DFT results

## free-standing (111) slab of nonpolar orthorhombic (Pbcn) ZrO2 with 5 cation layers, indexed on a 5.0 × 5.6 × 5.2 Å cell, with 2 × (O replaced by NH) on each face per 48 Å² cell
r2SCAN on r2SCAN+rVV10 geometries results
remark: not checked against measurements; the Pbcn crystal isn't quite a minimum; the bare film is only metastable; it may have no barrier to the lower form; only metastable
energy per O-to-NH exchange on the clean film by reaction with NH3 and loss of H2O (products minus reactants): 1.242 eV